Calculated properties

Calculations on sinoite (disilicon dinitride oxide) (under biaxial strain of +1% in the (100) plane) with r2SCAN meta-GGA yield a calculated smallest direct gap of 5.324 eV. Calculations on CaCo₂F₈Na₂ [R3̄m, no. 166] with r2SCAN meta-GGA yield a largest spin moment on one atom of 2.710 μB. Calculations on a 2D slab of S₄Se₂Sn₃ (uniaxial ΔL/L0 = +1.5% along the in-plane direction orthogonal to a shortest lattice vector) with DFT (PBEsol) yield a transverse strain in the plane of -0.331 %. With GFN1-xTB (tight binding), we obtain for C₆Si₅Sn [P3m1, no. 156] (under biaxial strain of +1.5% in the (101̄0) plane) an energy relative to the unstrained cell of 6.982 meV/atom and a mean in-plane stress, positive in tension of 6.285 GPa. With r²SCAN+rVV10, we obtain for Mo₂Se₈VW [P6̄m2, no. 187] (under biaxial strain of +0.5% in the (0001) plane) a density of states within about 0.4 eV of the Fermi level of 0.114 states/eV per atom, a spin polarisation near the Fermi level of -22.48 % and a largest spin moment on one atom of 1.091 μB. Calculations on Y2Sc5GaN8 [P4/mmm] with HSE06 hybrid DFT yield a calculated smallest direct gap of 1.133 eV. In experiments on AlN (P63mc), the formation enthalpy is -318 kJ/mol (hexagonal, 298.15 K). With RPBE, we obtain for wurtzite aluminium nitride [P6₃mc, no. 186] a formation energy of -1.41 eV/atom. Calculations on ordered Ga₀.₈₇₅Al₀.₁₂₅P₀.₃₇₅As₀.₆₂₅ [Cm, no. 8] with DFT (PBEsol) yield a formation energy of -0.36 eV/atom. In experiments on unstrained SiC (α, P63mc), the electron mass is 0.62 m_e (weighted average over directions). Calculations on 24R-carborundum [R3m, no. 160] (under biaxial strain of -0.5% in the (0001) plane) with GFN1-xTB (tight binding) yield an electron effective mass of 0.59 m_e. With r2SCAN meta-GGA, we obtain for CsLaO₇Sb₂ [P4/mmm, no. 123] a calculated band gap of 0.77 eV. Calculations on HfTiO4 [I-4m2] (+2.4% biaxial strain in the (001) plane) with DFT-LDA yield a calculated smallest direct gap of 2.418 eV. Calculations on GeIn₃S₇Sb [P3m1, no. 156] with rVV10 yield a density of 4.555 g/cm³, a mean distance to the nearest neighbour of 2.655 Å, a lattice constant a of 3.898 Å, a lattice constant c of 21.14 Å and a mean distance from the In site to its 6 nearest neighbours of 2.725 Å. Calculations on Ga2CS [R3m] with r²SCAN+D3(BJ) yield a formation energy of -0.18 eV/atom. Calculations on HfZrSi2O8 [I-4] with DFT (PBE) yield a formation energy of -3.09 eV/atom. Calculations on FeCoNi [I4mm] (at 16 GPa) with r2SCAN meta-GGA yield a density of states at the Fermi level of 0.919 states/eV per atom, a mean Fermi velocity of 2.980 10⁵ m/s, a spin polarisation near the Fermi level of -72.55 % and a largest spin moment on one atom of 2.787 μB. With DFT (PBEsol), we obtain for PbSi₆Sn [R3m, no. 160] a shear modulus (Hill average) of 39.58 GPa, a Young's modulus (Hill average) of 100.2 GPa, an elastic constant C11 of 131.8 GPa, an elastic constant C12 of 47.13 GPa, an elastic constant C13 of 39.37 GPa and an elastic constant C33 of 128.2 GPa.